compound; system; theory; remark; shortest bond length Ni-Si [Å]; longest bond length Ni-Si [Å]; bond length Ni-In (to the adsorbate) [Å]
clean (010)-oriented NiSi surface (Pnma convention, b shorter than a and c); "surface Ni atom (bonded to 4 Si, and to In of the adsorbate; 0.1 Å below the adsorbate-free surface's top heavy atom; one of 2 alike) beside reacted InMe3 (split into CH3In (on Ni and Si) and 2 × CH3 (on Si)), coverage 0.89 per nm²"; r2SCAN+rVV10; "the thin slab distorts; the surface is metastable, as it has a lower form; other products may be lower"; 2.19; 2.37; 2.77